Computed values

Within r2SCAN+rVV10, an isolated slab with 6 metal-atom layers built from bulk ferroelectric Pca21 HfO2 in the (010) orientation (c is the polar axis, 3 O exchanged for 2 N, 1× per 26 Å² on each surface) (remark: not checked against measurements; the k-mesh can miss a band edge) is found to have an ionization energy averaged over both surfaces of 6.59 eV, an EA (average of both surfaces) of 3.28 eV and a calculated electronic band gap (counting any surface states) of 3.32 eV.